Calculated properties

- ZnO (space group P63mc), N on O's site at the I1 stacking fault on (0001), charge -1: r2SCAN meta-GGA Bader charge of N at the site nearest the fault plane -1.52 e, d_min(N–X) at the site nearest the fault plane, X = any neighboring atom 1.907 angstrom, net atomic charge of N from Bader analysis, far from the fault -1.53 e, dNN(N) far from the fault 1.907 angstrom
- β-Si3N4(0001) with 6.0 NH2 and 6.0 NH per nm², N atom (in F4H2MoN; bonded to 2 H and Mo) of the adsorbed product of the step N-MoF5* + NH3 → N-MoF4(NH2)* + HF (earlier: MoF6 binds at N-H and loses F as HF), coverage 0.67 per nm²: r2SCAN on r2SCAN+rVV10 geometries (remark: the product may have lower forms) ground-state q_Bader(N) -1.23 e
- 1 ML H(fcc)/Ru(0001), N atom (bonded to 3 C; one of 2 alike) of intact adsorbed 1,3-dimethylimidazol-2-ylidene, coverage 0.99 × 10¹⁴ cm⁻²: r2SCAN on r2SCAN+rVV10 geometries (remark: at best metastable, as a reacted form is lower; the hole is probably overscreened in this small cell) final-state partial charge on N from Bader analysis, including the charge of the core hole -1.21 e, adsorbate's uptake of Bader electrons in response to core ionisation (overstates the charge transfer) 0.64
- tetragonal Ru2Al3 (space group I4/mmm), nitrogen hopping between interstitial positions, at the top of the highest barrier on the 3D diffusion pathway, 2 Ru and 2 Al neighboring N: r2SCAN meta-GGA N Bader charge -1.74 e, N Bader volume 10.8 Å3
- bare CoSi2(111) slab whose topmost trilayer is Si–Co–Si, N atom (in C8H24N4Ta; bonded to 2 C and Ta, and to Si of the surface) of reacted Ta(NMe2)5 (split into C8H24N4Ta (on Co and Si) and C2H6N (on Si)), coverage 0.91 × 10¹⁴ cm⁻²: r2SCAN on r2SCAN+rVV10 geometries (remark: other products may be lower) ground-state q_Bader(N) -1.48 e, final-state partial charge on N from Bader analysis, including the charge of the core hole -1.31 e, adsorbate's uptake of Bader electrons in response to core ionisation (overstates the charge transfer) 0.57
- bare (110) face of RuAl, N atom (in C2H6N; bonded to 2 C, and to Al and Ru of the surface) of reacted Sn(NMe2)4 (split into C6H18N3Sn (on Al and Ru) and C2H6N (on Al and Ru)), coverage 1.00 × 10¹⁴ cm⁻²: r2SCAN on r2SCAN+rVV10 geometries (remark: other products may be lower) ground-state q_Bader(N) -1.35 e, final-state partial charge on N from Bader analysis, including the charge of the core hole -1.26 e, adsorbate's uptake of Bader electrons in response to core ionisation (overstates the charge transfer) 0.58
- α-cristobalite SiO2(101) with 4.9 single silanols per nm², N atom (in Cl2H2MoNO; bonded to 2 H and Mo; donating an H bond to O) of the adsorbed product of the step O-MoOCl3* + NH3 → O-MoOCl2(NH2)* + HCl (earlier: MoOCl4 binds at O-H and loses Cl as HCl), coverage 0.61 per nm²: r2SCAN on r2SCAN+rVV10 geometries (remark: the product may have lower forms) ground-state q_Bader(N) -1.22 e
- Mo(110), with half a layer of O in threefold hollows (2×1), N atom (bonded to H, N and C) of intact adsorbed benzotriazole, coverage 0.89 per nm²: r2SCAN on r2SCAN+rVV10 geometries ground-state q_Bader(N) -0.84 e, final-state partial charge on N from Bader analysis, including the charge of the core hole -0.99 e, adsorbate's uptake of Bader electrons in response to core ionisation (overstates the charge transfer) 0.88